Simulation summary

hexagonal lutetium(III) phosphate (P6$_2$22) was studied in HSE06, on the structure from r2SCAN, of the electrons alone, at long wavelengths, where its HSE06 refractive index equals 1.649 and its HSE06 birefringence equals 0.075. Experiment gives LuPO4 (I41/amd) a refractive index of 1.675 (at 589 nm, in the basal plane).
trigonal strontium magnesium arsenide (SrMg$_5$As$_4$) (P-3m1) was studied in r2SCAN+rVV10, where its crystallographic density D$_x$ equals 3.70 g/cm3, its formation energy with respect to competing phases equals 15 meV/atom and its cohesive energy equals 3.28 eV/atom.
trigonal magnesium beryllium phosphide (MgBe$_2$P$_2$) (P-3m1) was studied in r2SCAN+rVV10, where its min ω$_{opt}$(Γ) equals 172 1/cm and its highest zone-centre vibrational frequency including the LO shift equals 574 1/cm.
cubic intermetallic LiZn$_2$Ga (Fm-3m) was studied in r2SCAN, where its average volume per atom equals 14.5 A^3/atom.